Calculated properties

We ran SevenNet-l3i5 (machine-learned potential) on gallium monoxide (space group Immm) and found that its formation energy is -1.40 eV per atom. We ran PBEsol on TiCu₂ (space group Cmcm) and found that its formation energy is -0.13 eV per atom. We ran TPSS on CsRbK₂CdAs₂ (space group R3m) (remark: doubtful: it includes the strain energy of another functional's geometry) and found that its formation energy is -0.42 eV per atom. We ran PBEsol on SrCuCl4 (space group I4/mcm) (remark: not the ground state) and found that its formation energy is -1.52 eV per atom. When Al3GaC2O2 (space group Fmm2) is calculated with r2SCAN, the formation energy is -1.28 eV per atom. We ran LDA on PbCl2 (space group Fm-3m) and found that its formation energy is -1.46 eV per atom. As measured, PbCl2 (C23, Pnma) has a formation enthalpy of -359.1 kJ/mol (298 K). When Rb₂YH₅ (space group I4mm) is calculated with r2SCAN (remark: doubtful: it relaxed to a cell whose proportions differ from the given one's by over 8%), the formation energy is -0.21 eV per atom. We ran MACE-MPA-0 (machine-learned potential) on Cu₃In₄ (space group R3̄m) and found that its formation energy is 0.07 eV per atom. When Sr₂SeTe (space group P4/mmm) is calculated with LAK, the formation energy is -2.06 eV per atom. When Zr₆PtAg (space group Pm3̄) is calculated with r²SCAN+SOC, the formation energy is -0.31 eV per atom. When MgNi₂Ga (space group P4/mmm) is calculated with TM, the formation energy is -0.32 eV per atom. When Ta₂Ni (space group Fmmm) is calculated with HSE06, the formation energy is -0.06 eV per atom. When RhTeS₂ (space group C2/m) is calculated with N12, the formation energy is -0.22 eV per atom. We ran r2SCAN on MgCdZn₂O₄ (space group R3m) and found that its formation energy is -1.79 eV per atom. When La₄SnP (space group P4/mmm) is calculated with r2SCAN, the formation energy is -0.83 eV per atom. When InGa₅Sb₃As₃ (space group P3m1) is calculated with rVV10 (remark: doubtful: it includes the strain energy of another functional's geometry), the formation energy is -0.15 eV per atom.